First-principles data

amorphous HfO2, reaction Hf-O + H2S → Hf-SH + H-O of one molecule with one Hf-O bond, at one 2.01 Å bond picked as typical, with the attacked Hf bonded to 5 O, and the leaving O to 3 Hf at angles of 104° and 137° to the bond, at the transition state
functional: r2SCAN+rVV10
remark: a learned potential made the glass; other bonds change too; the attacked bond doesn't fully break
attacked-Hf Bader charge: 2.57 e
QTAIM charge of the leaving O atom: -1.28 e
Bader effective charge of the S atom originating from the molecule: -0.27 e
Bader charge q(H) of the transferred atom: 0.30 e

a-HfAl₂O₅, reaction Hf-O + HBr → Hf-Br + H-O of one molecule with one Hf-O bond, at one 2.07 Å bond picked as typical, with the attacked Hf bonded to 7 O, and the leaving O to 1 Al and 2 Hf at angles of 109° and 114° to the bond, before the molecule comes
functional: r2SCAN+rVV10
remark: a learned potential made the glass
attacked-Hf Bader charge: 2.65 e
QTAIM charge of the leaving O atom: -1.41 e